| compound | space group | system | method | remark | result |
|---|---|---|---|---|---|
| Ca1 O6 Sr1 Ti2 | I-42m | - | r2SCAN | doubtful | electron band mass 0.84 mₑ |
| Te3 Ti2 | R-3 | - | r2SCAN | - | heat of formation -0.9 eV atom⁻¹ |
| Ca1 Cs2 S4 Zn2 | C2/m | uniaxial [010] strain of +2%, laterally clamped | r2SCAN+D3(BJ)-ATM | doubtful | direction-averaged hole mass mh (harmonic mean) 0.985 mₑ |
| In2 N2 O1 S1 Zn2 | Pm | - | SevenNet-l3i5 (machine-learned potential) | without LO-TO splitting | top zone-centre optical mode 541 cm^-1 |
| Ca1 P1 Pd2 Si1 | I4mm | - | PBEsol | - | heat of formation -0.9 eV atom⁻¹ |
| In2 N6 Sc3 Y1 | Amm2 | (001) plane strained biaxially by -1.2% | r2SCAN | - | cell volume per atom 12 Å3/atom |
| Nb2 Ni1 Pt1 | P21/m | with the lattice vectors of Hf2PtNi | r2SCAN | - | average nearest-neighbor distance 2.653 angstrom; average distance from the Nb site to its 7 nearest neighbors 2.771 angstrom |
| Fe1 Ge1 Pb1 | P42/mcm | - | MS-PBEl | doubtful: it includes the strain energy of another functional's geometry | heat of formation 0.2 eV atom⁻¹ |
| Bi1 Sb1 Se1 Te2 | C2 | - | r2SCAN+D3(BJ) | - | cell volume per atom 32 Å3/atom |
| ZrAu2Al | P63/mmc | - | LAK | - | calculated band-gap energy 0.0 eV |
| Al3 As3 B1 Sb1 | Amm2 | with the lattice vectors of Al3BP3Sb | r2SCAN | - | average nearest-neighbor distance 2.244 angstrom; d_avg (As site to first-shell neighbours) 2.262 angstrom |
| Hg2 Mg2 S1 Se3 | P3m1 | - | LDA+U | doubtful: the gap is so narrow that the bands may be crossed or inverted | calculated band-gap energy 0.0 eV |
| Cd2 Hg1 Mg1 S4 | I-42m | uniaxial [100] strain of +1.6%, laterally clamped | LDA | - | electron band mass 0.12 mₑ |
| Co2 Cu1 Ni1 | P4mm | - | PET-OMat-S (machine-learned potential) | - | bulk elastic modulus 175 GPa |
| Cl6 Ga1 W1 | F-43m | - | r2SCAN | - | theoretical density 3.446 g/cm^3; average nearest-neighbor distance 2.460 angstrom; cell length a 9.650 angstrom; average distance from the Ga site to its 12 nearest neighbors 3.413 angstrom |
| CTe2 | Cmce | at 1.5 GPa | r2SCAN+D3(BJ) | - | maximum distance from C to its first-shell neighbors 1.909 angstrom; ΔV/V -13.45 % |
| Ga1 Ni4 Sb1 Zr2 | P-3m1 | uniaxial [1-100] strain of +2%, laterally clamped | MACE-MPA-0 (machine-learned potential) | - | strain energy per atom 4.713 meV per atom; uniaxial stress σ (positive in tension) 4.800 GPa |
| Cu4PbSiS4Se2 | Cm | - | r2SCAN | - | cell volume per atom 20 Å3/atom |
| Ba1 O6 Sc2 Sn1 | P4/mmm | with the lattice vectors of BaAl2SnO6 | r2SCAN | - | density of states within about 0.2 eV of the Fermi energy 0.189 states/eV per atom |
| Cd4 Ge1 O8 Si1 | P2/m | with the lattice vectors of Cd4SnSiO8 | evGW@r2SCAN | - | calculated lowest direct band-gap energy E_dir 2.024 eV |
| Cs4 Mo1 S4 | P-43m | with the lattice vectors of Rb4MoS4 | PBEsol | - | frequency of the lowest Γ-point optical mode (negative values denote imaginary frequencies) 24.17 cm^-1 |
| Mn4SSe2Te | Pmm2 | at 2 GPa | r2SCAN | - | magnetic moment per atom 2.5 μB/atom |
| Fe6PtPdAg2 | P4mm | - | PBEsol+DMFT | - | largest local d moment surviving at long times in the paramagnet 2.701 Bohr magnetons; maximum instantaneous local moment of a d shell 2.848 Bohr magnetons |
| Hf12 S1 Te3 | P1 | (001) plane strained biaxially by +1.2% | r2SCAN | - | density of states within about 0.4 eV of the Fermi energy 0.611 states/eV per atom; strain energy per atom 4.291 meV per atom; mean in-plane stress (negative in compression) 2.679 GPa |
| Al1 Nb1 W2 | P4/mmm | P4/mmm chemical order, 67% hetero-pairs | r2SCAN+SOC | - | cell volume per atom 16 Å3/atom |
| As8 Ga5 In3 | R3m | R3m chemical order, 38% hetero-pairs | WC | doubtful: it includes the strain energy of another functional's geometry | heat of formation -0.3 eV atom⁻¹ |
| CsCl-type ReAl | - | - | LDA | - | cell volume per atom 14 Å3/atom |
| ScCoBC | Pmc21 | - | PBEsol | - | density of states within about 0.4 eV of the Fermi energy 0.628 states/eV per atom; energy difference ΔE with respect to the Pmm2 ordered configuration -36.60 meV per atom |
| NiZrGeAs | P4/nmm | at 2 GPa | MACE-MPA-0 (machine-learned potential) | - | cell volume per atom 16 Å3/atom |
| gamma-trititanium pentoxide | - | uniaxial [100] strain of -3.6%, laterally clamped | PET-MAD-S 1.6 (machine-learned potential) | - | strain energy per atom 10.08 meV per atom; uniaxial stress σ (positive in tension) -8.568 GPa |
| Sc2 Si1 Zn3 | Fmmm | - | r2SCAN | - | cell volume per atom 17 Å3/atom |
| CaAg2Si2 | I4/mmm | +1.2% biaxial strain in the (100) plane | PBEsol | - | density of states within about 0.2 eV of the Fermi energy 0.279 states/eV per atom; strain energy per atom 3.015 meV per atom; mean in-plane stress (negative in compression) 2.083 GPa |